First-principles data

| Formula | Space group | Functional | Remark | Excess enthalpy over a mechanical mixture of I-4 In5P4Sb and I-4 Al5P4Sb [meV atom⁻¹] |
|---|---|---|---|---|
| ordered Al0.6In0.4P0.8Sb0.2 | P1 | rev-vdW-DF2 | doubtful: it includes the strain energy of another functional's geometry | 4.848 |